Computed values

At the r²SCAN+U level, a (001)-oriented surface of MnSiO₃ (manganese metasilicate) (space group Pbcn) (O termination above SiO, from the bulk band edges) shows a conduction band minimum below the vacuum level of 3.14 eV.